Computed values

mercury cadmium sulfide (HgCd2S3) (Cmc21), (010) surface, HgCd2S3-terminated, with HgCd2S3 beneath by r2SCAN+rVV10 → filled surface states above valence top 0.12 eV, tensile surface stress averaged over directions 0.0 N/m
dysprosium nickel boride (Dy2Ni3B6) (Cmmm), (010) surface, Dy-terminated, with Dy beneath and, on the other side, terminated by 2 B, with Ni3B2 beneath by r²SCAN → mean surface energy 2.58 J/m², mean tensile surface stress averaged over directions -1.6 N/m